DFT results

Formula & Symmetry & Method & Remark & Energy of mixing from Bi2O2Se and Sc2O2Se in the I4/mmm structure [meV/atom] \\
\hline
ScBi$_3$O$_4$Se$_2$ & #38 & MACE-MPA-0 (machine-learned potential) & doubtful: the cell and its end members may not have kept one structure & 35.13 \\